Simulation summary

Crystal  Case  Theory  Remark  O-H distance at the transition state (a bond that the reaction forms) [Å]  O-H distance at the transition state (a bond that the reaction breaks) [Å]  O-Sn distance at the transition state (a bond that the reaction breaks, shorter of two) [Å]  O-Sn distance at the transition state (a bond that the reaction breaks, longer of two) [Å]  Lower bound on the transition state's imaginary frequency [cm-1]
pristine (110) facet of rutile-phase SnO2  etch step *OH + *OH → *O + H2O(g) (H2O forming from OH and a neighbouring OH; once the site has reacted with 2 HBr), cell area 1.29 nm²  r²SCAN+rVV10  sensitive to the slab's thickness  1.25  1.26  2.12  3.28  1303